When Al2TeSe [P4/mmm] is calculated with PET-MAD-S 1.6 (machine-learned potential), the lowest optical phonon at the zone centre (negative if imaginary) is -129.3 cm⁻¹.

When InGaPSb [P222_1] (on the lattice of InGaAsSb) is calculated with PBE, the lowest optical phonon at the zone centre (negative if imaginary) is 52.76 cm⁻¹.

We ran LDA on Cd2PI [P3m1] (-2.4% biaxial strain in the (0001) plane) and found that its lowest optical phonon at the zone centre (negative if imaginary) is 27.45 cm⁻¹.

We ran PET-OMat-S (machine-learned potential) on Sn2GeSi3N8 [C2] and found that its lowest optical phonon at the zone centre (negative if imaginary) is 120.7 cm⁻¹.

When CdZnSeTe [R3m] is calculated with r2SCAN, the lowest optical phonon at the zone centre (negative if imaginary) is 39.58 cm⁻¹.

When SnGe2SiO8 [P3m1] is calculated with rigid-ion Morse (force field), the lowest optical phonon at the zone centre (negative if imaginary) is -54.73 cm⁻¹.

We ran PBE on BeZnO2 [P3m1] (+1.5% biaxial strain in the (0001) plane) and found that its lowest optical phonon at the zone centre (negative if imaginary) is 179.0 cm⁻¹, its mean electronic relative permittivity is 3.826, its long-wavelength refractive index (mean over directions) is 1.956 and its birefringence (extraordinary less ordinary index) is 0.038.

We ran MACE-MPA-0 (machine-learned potential) on InGaAs2 [P3m1] and found that its lowest optical phonon at the zone centre (negative if imaginary) is 51.19 cm⁻¹.

We ran MACE-MPA-0 (machine-learned potential) on AlGa7PAs7 [Cm] and found that its lowest optical phonon at the zone centre (negative if imaginary) is 51.21 cm⁻¹.

When Mo2TiNbN4 [Pmmm] is calculated with MACE-MPA-0 (machine-learned potential), the lowest optical phonon at the zone centre (negative if imaginary) is -206.9 cm⁻¹.

When B2 CoAl [Pm-3m] (+4.5% uniaxial strain along [111]) is calculated with PBE, the lowest optical phonon at the zone centre (negative if imaginary) is 267.3 cm⁻¹.

We ran PBEsol on In3P2Sb [I-4m2] and found that its lowest optical phonon at the zone centre (negative if imaginary) is 38.88 cm⁻¹.

We ran PBEsol on KLaTi2O6 [Amm2] (+1% biaxial strain in the (001) plane, other dimensions held) and found that its lowest optical phonon at the zone centre (negative if imaginary) is -59.95 cm⁻¹.

We ran PET-OMat-S (machine-learned potential) on Cd3Hg2S4Se [R3m] and found that its lowest optical phonon at the zone centre (negative if imaginary) is 22.55 cm⁻¹.

When Al4SnO8 [C2/m] is calculated with SevenNet-0 (machine-learned potential), the lowest optical phonon at the zone centre (negative if imaginary) is 129.3 cm⁻¹.

When ZnGeN2 [Ima2] is calculated with PET-OMat-S (machine-learned potential), the lowest optical phonon at the zone centre (negative if imaginary) is -167.9 cm⁻¹.

When In2AsP [P-4m2] (+1% uniaxial strain along [001]) is calculated with PBE, the lowest optical phonon at the zone centre (negative if imaginary) is 58.30 cm⁻¹.

We ran PBEsol on a two-dimensional structure of indium monosulfide (on the lattice of InSe) and found that its lowest optical phonon at the zone centre (negative if imaginary) is 42.09 cm⁻¹.

We ran PET-MAD-S 1.6 (machine-learned potential) on In3PSb2 [I-4m2] and found that its lowest optical phonon at the zone centre (negative if imaginary) is 42.77 cm⁻¹.

We ran SevenNet-l3i5 (machine-learned potential) on Hf2V2GeSi [P4mm] and found that its lowest optical phonon at the zone centre (negative if imaginary) is 85.72 cm⁻¹.

We ran GFN1-xTB (tight binding) on SnSi5Ge6 [Pm] and found that its lowest optical phonon at the zone centre (negative if imaginary) is 37.29 cm⁻¹.

We ran PET-OMAD-S (machine-learned potential) on alpha-magnesium and found that its lowest optical phonon at the zone centre (negative if imaginary) is 126.9 cm⁻¹.

When alpha-mercury sulfide (-2.25% biaxial strain in the (10-10) plane, other dimensions held) is calculated with PET-MAD-S 1.6+D3(BJ) (machine-learned potential), the lowest optical phonon at the zone centre (negative if imaginary) is 40.97 cm⁻¹.

We ran SevenNet-0 (machine-learned potential) on B2 NiGa [Pm-3m] (-2% biaxial strain in the (110) plane) and found that its lowest optical phonon at the zone centre (negative if imaginary) is 164.8 cm⁻¹.